Calculated properties

hydroxylated (101) face of α-cristobalite SiO<sub>2</sub> with 4.9 OH nm⁻² present as single silanols, band of the Si-O stretch of OH bonded to Si (mixed with the motion of the slab's own bonds; bend of OH bonded to Si; the higher in wavenumber of 2 such; 5 modes per cell) at the reacting site before the step Sn-O-H* + HfCl4 → Sn-O-HfCl3* + HCl (earlier: SnCl4 binds at O-H and loses Cl as HCl, then H2O replaces the grafted group's Cl with OH, releasing HCl (three times)), 1.6 nm² cell by rev-vdW-DF2 (remark: such values missed their lab check in r2SCAN+rVV10) → harmonic wavenumber (intensity-weighted mean) 943 cm-1